Computed values

- methylated amorphous SiO2 (a model of SiOCH), with 2.8 Si-CH3 and 1.4 OH per nm², reaction AcOH → OAc* + H* (by O-H scission, opening one of the surface's Si-O bonds; AcOH = acetic acid), 1.45 nm² cell: rev-vdW-DF2//r²SCAN+rVV10 (remark: r2SCAN+rVV10 missed its lab check on barriers; a lower, reacted state exists; one patch of a glass that a learned potential made; the slab may have a lower form) activation barrier relative to the adsorbed state 1.65 eV
- otherwise clean Si(001)-2×1, reaction PH2* → PH* + H* (decomposition of an adsorbed fragment; the group's H moves to a surface Si atom that is two bonds from its site, and its P atom bonds to a surface Si atom that is two bonds from its site) at the two atoms of one dimer (Ge-PH2 and Ge-H), 2.36 nm² cell: rev-vdW-DF2//r²SCAN+rVV10 (remark: r2SCAN+rVV10 missed its lab check on barriers; a bare dimer is flat rather than buckled in some state) E_act 0.98 eV, ΔE‡_rev 1.17 eV
- otherwise H-terminated diamond (111) surface, reaction C2H4(g) → C2H4* (addition to dangling bonds; one C atom bonds to the bare site) at a bare C atom, a neighbouring C bears H, 0.88 nm² cell: rev-vdW-DF2//r²SCAN+rVV10 (remark: r2SCAN+rVV10 missed its lab check on barriers; a barrierless path may exist) Ea from the adsorbed state 0.22 eV, transition state energy with respect to the isolated reactants 0.05 eV, ΔE‡_rev 0.57 eV, energetic span of the reaction path (largest rise from any state to a later one) 0.22 eV
- 2×1-reconstructed Si(100) with both atoms of each dimer terminated by one H apiece, reaction Si-H* + SiH3Cl → Si-Cl* + SiH4, 1.18 nm² cell: rev-vdW-DF2//r²SCAN+rVV10 (remark: r2SCAN+rVV10 missed its lab check on barriers) activation barrier relative to the adsorbed state 1.60 eV, TS energy relative to separated reactants 1.34 eV
- TiO2(110) (rutile, fluorinated, terminal F: 5.2 nm⁻², bridging F: 5.2 nm⁻²), etch step *TiF + *O + HF(g) + HF(g) → *TiF-F + *O-H + HF(g) (HF splitting its H-F bond over TiF and O, with a second HF as the proton's relay), 1.15 nm² cell: r²SCAN+rVV10 (remark: not checked against measurements; sensitive to the slab's thickness; the surface is metastable, as it has a lower form) Ea from the adsorbed state 1.24 eV, TS energy relative to separated reactants 0.50 eV, reverse barrier from the adsorbed products 0.30 eV
- H-covered 2×2 GaN(0001) with adsorbed N adatoms, reaction CH3(g) + H* → CH4(g) (abstraction by a radical) at a surface N adatom, 1.05 nm² cell: ωB97M-V//r²SCAN+rVV10 (remark: r2SCAN+rVV10 missed its lab check on barriers; a higher saddle may lie on the way; an electron probably moves on adsorption; the barrier may be largely the molecule's release from another site; the surface has already gained unpaired spins) Ea from the adsorbed state 1.65 eV
- a-Ta2O5 with an OH site density of 4.7 sites/nm², reaction O-H* + Hf(MeCp)2Me(OMe) → O-Hf(MeCp)2(OMe)* + CH4 (Hf(MeCp)2Me(OMe) = methoxo(methyl)bis(methylcyclopentadienyl)hafnium), 1.27 nm² cell: ωB97M-V//r²SCAN+rVV10 (remark: r2SCAN+rVV10 missed its lab check on barriers; one patch of a glass that a learned potential made; the adsorbed molecule has a nearly broken bond; the slab has a lower form) activation barrier relative to the adsorbed state 0.73 eV
- wurtzite ZnO(0001) with a bridging hydroxyl coverage of 5.6 OH/nm², reaction O-H* + GaMe3 → O-GaMe2* + CH4 (first ligand exchange), 1.08 nm² cell: HSE06-D3(BJ)//r²SCAN+rVV10 (remark: r2SCAN+rVV10 missed its lab check on barriers; a more strongly bound state lies off this path; the polar slab has an unscreened field) Ea from the adsorbed state 1.25 eV
- Ge(110) surface with its remaining dangling bonds terminated by H, reaction SiH2(g) → SiH2* (addition to dangling bonds; the Si atom bridges the two sites) at two bonded surface atoms (bare Ge and bare Ge), 1.36 nm² cell: r²SCAN+rVV10 (remark: this method missed its lab check on barriers; no saddle was found) Ea from the start of the path 0.00 eV
- model native oxide of W: a-WO3, 4.1 OH nm⁻², reaction OH* + Hacac → acac* + H2O (Hacac = acetylacetone (enol)), 1.46 nm² cell: HSE06-D3(BJ)//r²SCAN+rVV10 (remark: r2SCAN+rVV10 missed its lab check on barriers; one patch of a glass that a learned potential made) activation barrier relative to the adsorbed state 1.30 eV, TS energy relative to separated reactants 0.23 eV
- a-HfO2 with an OH site density of 6.7 sites/nm², reaction O-H* + SiPh(OMe)3 → O-SiPh(OMe)2* + MeOH (SiPh(OMe)3 = trimethoxy(phenyl)silane), 1.19 nm² cell: rev-vdW-DF2//r²SCAN+rVV10 (remark: r2SCAN+rVV10 missed its lab check on barriers; includes a surface proton's move; one patch of a glass that a learned potential made; the saddle covers only part of the step) activation barrier relative to the adsorbed state 0.70 eV
- a-MoO3 with 4.1 OH/nm² (Mo native oxide model), reaction C4H9S* → C4H8 + SH* at a full inhibitor layer of butanethiol (bound by BuSH + OH* → C4H9S* + H2O; 4.1 per nm²), 1.46 nm² cell: HSE06-D3(BJ)//r²SCAN+rVV10 (remark: r2SCAN+rVV10 missed its lab check on layers' densities and losses; its electronic state is in doubt; may be too low, as electrons probably enter the slab's coarsely sampled conduction band; one patch of a glass that a learned potential made) ΔE‡ 2.16 eV, reaction energy with products adsorbed 1.09 eV, ΔEr (gaseous product desorbed) 1.76 eV, product desorption energy 0.68 eV